| crystal | space group | system | method | result | experiment |
|---|---|---|---|---|---|
| BaGe2O5 | Cmce | - | r²SCAN | total magnetic moment per atom 0.00 μB per atom | - |
| Mg8In | I4/mmm | - | linear response in r²SCAN | electron-phonon interaction constant λ 0.29 | - |
| Mg2CdO3 | Immm | wavelength: 193, thickness: 1200, diameter: 40, bias: 3, gap: HSE06, bands: semilocal | AMSET (on r²SCAN's bands) | μ_n (photodiode) 126.0 cm² V⁻¹ s⁻¹; mobility μ_p of holes in the photodiode material 10.3 cm² V⁻¹ s⁻¹ | - |
| chalcopyrite CuAlS2 | I-42d | - | HSE06 | calculated band gap 3.17 eV | band gap = 3.49 eV (chalcopyrite, 300 K, direct, electroreflectance) |
| BaSn2Bi | Cm | - | GGA-PBEsol | heat of formation -0.53 eV per atom | - |
| NaBaB12 | Fm-3m | - | r²SCAN | variation of reflectance R with polarisation at 633 nm 0 points; average interband ε_2 from 800 to 2500 nm 6.6; average 700–1350 nm optical absorption per particle volume for a small spherical nanoparticle in water 25.3 μm² per μm³; average 400–700 nm optical absorption per particle volume for a small spherical nanoparticle in water 4.7 μm² per μm³ | - |
| NaB6 | Pm-3m | wavelength: 800, thickness: 10 | GGA-PBEsol | lowest plasma energy ħω_p over all polarisations 4.85 eV; ratio of the two largest principal plasma energies (smaller/larger) 1; width of the transparency window above the lowest plasmon 1.28 eV; reflectance (800 nm) 89 %; Q_LSP (−ε′/ε″) at 800 nm 6.23; L* colour parameter 49 | - |
| Hf2ZrIrN | Cmcm | - | r²SCAN | density 13.16 g/cc; energy relative to competing phases 8 meV/atom; cohesive energy 7.36 eV per atom; N(E_F) 0.42 per eV per atom | - |
| LuSn2 | Cmcm | - | r²SCAN | bulk modulus B 66 GPa | - |
| Ca3Ag6Sn5 | Immm | - | r²SCAN+rVV10 | total magnetic moment per atom 0.00 μB per atom | - |
| Nb2B3 | Cmcm | - | r²SCAN | volume per atom 10.1 Å3/atom | - |
| CaZr(BO3)2 | R-3 | - | HSE06 | HSE06 lattice thermal conductivity along the most conductive direction at 300 K 7.72 W/mK | - |
| SrCo2In9 | P6/mmm | - | GGA-PBEsol | G 32 GPa; Young's modulus 82 GPa | - |
| Mn2FeZnN | P4/mmm | - | r²SCAN | maximum on-site magnetic moment 3.04 Bohr magnetons; magnetisation μ_0M 0.00 T; magnitude of the spin polarization at the Fermi level 0.00 %; energetic preference for ferromagnetism over the lowest-lying alternative ordering -15 meV per magnetic atom | - |
| Ho2Hg | I4/mmm | - | rev-vdW-DF2 | heat of formation -0.34 eV per atom | - |
| BiTaO4 | Pnna | - | r²SCANh | total magnetic moment per atom 0.00 μB per atom | - |
| Sr3SnN3 | R-3 | (3-2-12) surface | r²SCAN | specific surface energy 0.70 J m⁻² | - |
| CsPtHg3 | Pm-3m | (110) surface | r²SCAN | specific surface energy 0.48 J m⁻² | - |
| BiTa7O19 | P-6c2 | - | DD-RSH-CAM with spin-orbit coupling | calculated E_g^dir − E_g (DD-RSH-CAM) 0.00 eV | - |
| InAlN2 | Pmc21 | - | HSE06 | total magnetic moment per atom 0.00 μB per atom | - |
| BaHg2Sn2 | C2/m | - | r²SCAN | density 8.59 g/cc; energy relative to competing phases -27 meV/atom; cohesive energy 2.35 eV per atom; N(E_F) 0.20 per eV per atom | - |
| chalcopyrite MgGeP2 | - | - | phonons at Γ and the response to a field (r²SCAN+rVV10) | ε_s (AMSET input) 10.6; effective PO phonon energy ħω_PO 49 meV | - |
| Sc6SbSe4 | C2/m | - | r²SCAN | volume per atom 22.3 Å3/atom | - |
| Ra2CoO3 | Immm | - | r²SCAN+rVV10 | volume per atom 18.5 Å3/atom | - |